Simulation summary

## Sr$_2$MgTeO$_6$ (space group C2/m)
r²SCAN with HSE06 band edges results
E$_C$ − E$_F$ at the n-type dopability limit: 0.61 eV

## zircon-type ZrSiO$_4$, neutral missing oxygen atom, charge state 0
RPA+ on HSE06's orbitals results
remark: this method missed its lab check
formation energy referenced to half an isolated O$_2$ molecule: 6.16 eV

## LaY$_3$O$_6$ (space group C2), magnesium on the yttrium site, Wyckoff 4c, x = 0.24, y = 0.28, z = 0.74
r²SCAN with HSE06 band edges results
ZPL of the conduction-band-to-defect transition (initial charge state 0): 4.07 eV
reorganisation energy λ for electron capture by a centre of charge 0: 1.29 eV
mean energy of the phonons coupled to electron capture by a center of charge 0: 53 meV
lower bound to the Huang-Rhys S factor for electron capture at a centre in charge state 0: 24.3
classical electron capture barrier ΔE$_b$ (initial charge 0): 1.49 eV
free-to-bound emission peak (radiative electron capture, initial q = 0): 2.78 eV

## CsSm(CO3)2 (space group C2/c), Ba on Cs's site, in the growth that favours it most
r²SCAN with HSE06 band edges results
remark: further charges may be stable
defect formation energy of the +1 charge state for E$_F$ at the valence band edge: -2.58 eV
defect formation energy of the -1 charge state for E$_F$ at the valence band edge: 8.33 eV